Computed values

Q: What does r²SCAN on HSE06 geometries give for titanium on the aluminum site adjacent to hafnium on the aluminum site in wurtzite AlN (P6_3mc, hexagonal) (charge +1, spin 1/2, about Cs symmetry, nucleus: Al with 4 N at 1.87 to 1.90 Å, 3.17 Å from the atom with the most spin, mean of 2 alike)?
A: The ²⁷Al C_Q is 2.04 MHz and the net spin within the atom's Voronoi cell is 0.003 electrons.

Task: estimate the hybrid DFT (HSE06) result for rhenium on the gallium site in β-Ga2O3 (C2/m, monoclinic) (charge +2, spin 1, on the Ga site with 6 O at a mean 2.00 Å, about C1 symmetry, nucleus: Ga with 6 O at 1.90 to 2.18 Å, 3.14 Å from the atom with the most spin) (remark: the isotropic part lacks core polarization).
Answer: isotropic hyperfine parameter a(⁶⁹Ga) 62.6 MHz and b(⁶⁹Ga) (axial hf term, A∥ = a + 2b) 2.01 MHz

Task: estimate the hybrid DFT (HSE06) result for Mn on Ga's site next to a vacancy of N in wurtzite GaN (P63mc) (in its lowest form at each charge) (remark: not checked against measurements).
Answer: relaxation volume of the defect with charge 0 -0.2 Å3, formation energy sensitivity to equibiaxial tensile strain in the (001) plane for the defect with charge 0, ∂E_form/∂ε 6 meV/% and ∂E_form/∂ε for [100] uniaxial loading with free lateral relaxation, tensile strain positive, charge 0 2 meV/%

Q: What does r²SCAN+rVV10 on rev-vdW-DF2 geometries give for an ordered monolayer of the alcohol C8H18O (R-OH → RO* + ½ H2, R = octyl) on clean tantalum (110) surface (remark: this kind of calculation missed its lab check)?
A: The most stable coverage by energy per molecule (among 3.72, 4.35 and 5.21) is 3.72 molecules/nm².

Q: What does harmonic transition-state theory on r²SCAN+rVV10//rev-vdW-DF2 give for CH3CCHC(CH3)O* + O* formation from acetylacetonate (acac*) on Co/Si-terminated CoSi2(110) (acac: acetylacetonate) (remark: the same calculation in rev-vdW-DF2 missed its lab check on barriers)?
A: The log10(k_1/s⁻¹), forward step, T = 200 °C is 7.5, the log10(k_1/s⁻¹), forward step, T = 300 °C is 8.5, the log10(k_1/s⁻¹), forward step, T = 400 °C is 9.2 and the log10 of the reverse rate coefficient in s⁻¹ per surface site at 300 °C, for unit coverages of the reacting species is -4.3.

Q: What does DFT (LDA) give for wurtzite AlN co-doped with In (8.33% of cation sites) and Lu (8.33% of cation sites) (cell relaxed to zero stress, single Al40In4Lu4N48 SQS, all units switched together via the layered hexagonal phase) (remark: the same calculation in r2SCAN+rVV10 missed its lab check; real films switch at far lower fields)?
A: The intrinsic E_c from the steepest slope of the path (forward) is 27.3 MV/cm and the backward intrinsic coercive field (maximum-slope estimate from the switching path) is 26.5 MV/cm.

Task: estimate the r²SCAN+rVV10 result for a free-standing (001) film of 6 cation layers cut from α-PbO2-type (Pbcn) TiO2 (indexed on a 4.5 × 5.5 × 4.9 Å cell, 2×1 cell, with 5 H2O taken up on each face per 50 Å² cell) (remark: not checked against measurements).
Answer: mean cation Bader charge Q_B in cation layer 1 from the surface, averaged over the upper and lower faces 2.35 e, mean cation Bader charge Q_B in cation layer 2 from the surface, averaged over the upper and lower faces 2.35 e and mean cation Bader charge Q_B in cation layer 3 from the surface, averaged over the upper and lower faces 2.35 e

Q: What does r²SCAN+rVV10 give for α-quartz SiO2(10-10) with 7.6 vicinal silanols per nm², after adsorbing 1.5 HCl per nm² (surface unit cell of 1.31 nm²)?
A: The number of back bonds broken in the simulation cell is 0.

Task: estimate the TASK result for an O vacancy with added N near the interface of amorphous Al2O3 on amorphous InGaZn4O7 (1.0 Å into the amorphous InGaZn4O7 from interface 1) (remark: one site in one model; one charge is only metastable; the glass itself may hold the carrier; a nearby site is lower; a lower state of another sort isn't counted; includes a wider rearrangement of the stack; an unsure charge correction; the same calculation in HSE06 missed its lab check).
Answer: (+5/+2) charge transition level above the VBM of amorphous InGaZn4O7 -0.01 eV

Q: What does r²SCAN+rVV10 give for a shorted capacitor of polar (Pca21) Hf0.5Zr0.5O2 (001) between W(110) electrodes (8 cation planes thick, ordered alloy, bcc W strained to fit the film, abrupt single-domain model, polarization counted from cubic fluorite, polarized from bottom to top, with one added O atom in the top electrode, one per 79 Å², neutral cell) (remark: not checked against measurements)?
A: The formation energy of the inserted oxygen atom relative to O2 at 0 K, uncorrected is -1.46 eV, the number of electrons donated by the defect to the bottom electrode's own atoms (Bader analysis) is -0.05, the number of electrons donated by the defect to the top electrode's own atoms (Bader analysis) is -1.13, the Bader charge of the added O is -1.18 e and the depth of the added O past the electrode's first metal plane is 1.18 Å.

Task: estimate the DFT (r2SCAN) result for an O atom (bonded to 1 In and 2 Ga; 2.01 Å from the defect) at an O vacancy holding two H (charge 0; as two H on metals; the missing O was bonded to 3 Ga; nearest metals Ga at 1.6 Å, Ga at 2.1 Å, Ga at 2.4 Å, In at 3.3 Å and Ga at 3.4 Å) in a-In-Ga-O (cation ratio In:Ga = 1:1) (remark: such values missed their lab check; a learned potential made the glass; includes a lasting rearrangement of the glass).
Answer: C_Q(¹⁷O) 5.76 MHz and EFG asymmetry parameter η 0.18

Task: estimate the r²SCAN with HSE06 band edges result for a sodium interstitial in ordered Ga0.875Al0.125As (F-43m, cubic) (ordered alloy) (remark: a lower state may be missing).
Answer: highest thermodynamically stable charge state 1 e and q_min (lowest stable charge state) 0.00 e

Q: What does DFT (r2SCAN) give for manganese grain-boundary diffusion along the CSL Σ5 (310)[001] symmetric tilt boundary in face-centred cubic iridium (remark: this method missed its lab check)?
A: The total activation energy for diffusion along [1-30] is 2.32 eV.

Task: estimate the ωB97M-V/SMD//B3LYP-D4 with no outer waters result for aqueous [Ba(C2H7O7P2)(H2O)6]⁺ (dodecahedral, singlet, ligand bound by 2 phosphoryl O, protonated at alcohol O and phosphoryl O ×3; ligand, in any protonation state: 1-hydroxyethane-1,1-diphosphonate).
Answer: WBO(Ba–O, ligand phosphoryl) 0.05 and Ba–OH2 Wiberg bond index 0.04

Task: estimate the HSE06 on r²SCAN geometries result for 4H-SiC (P63mc) with Tl on 1.56% of the C sites (7.6×10²⁰ cm⁻³) (periodic array of neutral dopants, site beside 4 Si (hexagonal), at the undoped r2SCAN lattice, site symmetry 3m, no spin-orbit coupling) (remark: not checked against measurements; another form is close in energy, and other methods may prefer it).
Answer: computed mean energy of the second-lowest majority-spin Tl p level in the gap (above the valence band edge) 1.64 eV, computed bottom of the second-lowest majority-spin Tl p level in the gap (above the valence band edge) 1.59 eV, computed top of the second-lowest majority-spin Tl p level in the gap (above the valence band edge) 1.72 eV, filling of the second-lowest majority-spin Tl p level in the gap 100 % and share on Tl of the second-lowest majority-spin Tl p level in the gap 30 %

Q: What does r²SCAN molecular dynamics give for the recoil ejection of HfF2 from the surface of reconstructed bare monoclinic HfO2(001) with O then replaced by 2 F at 2.8 per nm² (HfF2 (bridging ligands included) given a 21.6 eV kick normal to and out of the surface, 4 Hf-O and 2 F-Hf bonds to the surface, Hf lying 1.21 Å below the top atom, 1.06 nm² lateral cell, 0 K, one MD run, desorbing fragment = kicked atoms with retained ligands, minus any fragments that broke loose)?
A: The Δz_frag at t = 13.4 fs is 0.57 Å, the Δz_frag at t = 24.27 fs is 1.01 Å, the Δz_frag at t = 38.31 fs is 1.51 Å, the Δz_frag at t = 55.64 fs is 2.07 Å, the Δz_frag at t = 73.23 fs is 2.56 Å and the Δz_frag at t = 92.89 fs is 3.05 Å.